At the optB88-vdW level, SrTlO6I (P312) shows a Hill shear modulus of 30.74 GPa, a VRH Young's modulus of 81.37 GPa, a c11 of 150.0 GPa, a c12 of 89.97 GPa and a c13 of 46.86 GPa.

According to PET-OMAD-S (machine-learned potential), Ga₂In₂STe₅ (Cm) (+3% isotropic strain within the (100) plane) has an average volume per atom of 32.6 A^3/atom.